Simulation summary

Calculations on Cu2 Ga1 Pd5 [Pbam] with r²SCAN yield a plasma frequency ωp of 4.27 eV, an rms Fermi velocity ⟨v_F²⟩^(1/2) of 6.23 ×10⁵ m/s, a ρ0λ product of 17.8 ×10⁻¹⁶ Ω m², a smallest intraband plasma frequency of 3.92 eV, a maximum plasma energy ħω_p of 4.87 eV and a resistivity–mean free path product along the best axis of 13.5 ×10⁻¹⁶ Ω m².